First-principles data

formula; system; functional; remark; infrared intensity per cell for polarization perpendicular to the surface [km/mol]
(101) surface of α-cristobalite SiO₂ with 4.9 Q³ silanols/nm²; band of the symmetric C-H stretch of CH3 bonded to O (3 modes per cell) at the reacting site before the step O-Hf(OMe)3* + H2O → O-Hf(OH)(OMe)2* + MeOH (earlier: Hf(OMe)4 monomer binds at O-H and loses OMe as MeOH), cell covering 1.6 square nanometres; rev-vdW-DF2; not checked against measurements; 76